Computed values

- AgHg2GaS4 (I-42m, no. 121), interstitial Cl atom: a hydrogen-like model (on r2SCAN's band mass) (remark: a hydrogen-like estimate) E_C − E_D 0.01 eV, depth of the defect's deepest level from the nearer band edge 0.01 eV